Calculated properties

| formula | space group | functional | result |
|---|---|---|---|
| intermetallic Ru2FeV | Fm-3m, no. 225 | WC | calculated E_gap 0.00 eV |
| AuIn4 | I4/mmm | r2SCAN | enthalpy of formation -0.06 eV/atom |